Compound & Case & Theory & Remark & E_C − E_F at the interface that the polarisation points away from [eV] & E_C − E_F at the interface that the polarisation points towards [eV] & p-type SBH (polarization away from the interface) [eV] & Hole barrier height for polarization directed toward the interface [eV] \\
\hline
a shorted capacitor of polar (Pca21) HfO2 (001) between Mo(110) electrodes & 8 cation planes thick, bcc Mo strained to fit the film, abrupt single-domain model, polarization counted from cubic fluorite, with 1/2 O added for each outermost cation at its top interface, polarized toward the top interface & RPBE on r2SCAN+rVV10 geometries & the same calculation in HSE06 missed its lab check & 1.69 & 1.55 & 2.85 & 3.00 \\